## cubic Fe₂InNb (Fm3̄m, cubic)
PET-OMat-S (machine-learned potential) results
remark: without LO-TO splitting
highest zone-center phonon frequency: 233 cm-1

## orthorhombic Pd₃Sr₂ (Cmce, orthorhombic)
GGA-PBEsol results
remark: without LO-TO splitting
highest zone-center phonon frequency: 223 cm-1